DFT results

The reaction Ru(tmm)(CO)3 → Ru(tmm)(CO)2* + CO (Ru(tmm)(CO)3 = tricarbonyl(trimethylenemethane)ruthenium) at a full inhibitor layer of trimethoxy(phenyl)silane (bound by SiPh(OMe)3 + H* → SiC8H11O2* + CH4O; 2.1 per nm²) on amorphous SiO2 with 4.1 OH per nm² (1.45 nm² cell, gas at 10 Pa) was studied in transition-state theory on optB88-vdW//r2SCAN+rVV10 (remark: not checked against measurements; one patch of a glass that a learned potential made; the slab has a lower form; with estimated vibrations), where its log10 of the rate constant of the reaction from the adsorbed state in s⁻¹ (250 °C) equals -11.1.
Within transition-state theory on rev-vdW-DF2//r2SCAN+rVV10, the reaction N-H* + SiH3(NiPr2) → N-SiH2(NiPr2)* + H2 (SiH3(NiPr2) = (diisopropylamino)silane) on a-Si3N4 surface bearing 4.3 NH2 groups and 4.3 NH groups per nm² (lateral cell area 1.16 nm², under 10 Pa of gas) (remark: this method missed its lab check on sticking probabilities; a lower path may exist; its edge-sharing tetrahedra may be unusually reactive; one patch of a glass that a learned potential made; the slab has a lower form; with estimated vibrations) is found to have a log10 of the rate constant of the reaction from the adsorbed state in s⁻¹ (250 °C) of -0.5.